Within hybrid DFT (HSE06), Pd substituting for Ni in W2RuNi (space group P4/mmm) (1 in 8) is found to have a mean density of states in a window of roughly ±0.4 eV centred on E<sub>F</sub> of 0.423 states/eV per atom. Within DFT-PBEsol, 1:2 ordered perovskite barium cobalt tantalate is found to have a mean density of states in a window of roughly ±0.4 eV centred on E<sub>F</sub> of 0.231 states/eV per atom, an electron spin polarization in an energy window around E<sub>F</sub> of -99.14 % and a largest atomic spin magnetic moment of 2.576 μB.